First-principles data

With DFT-PBEsol, we obtain for ordered Ta0.75Nb0.25NiGa in No. 215 (remark: doubtful: the gap is so narrow that the bands may be inverted) an electron effective mass m* of 0.27 mₑ.

With HSE12, we obtain for CuInSn in No. 131 an average DOS within approximately ±0.2 eV of the Fermi level of 0.358 states/eV per atom.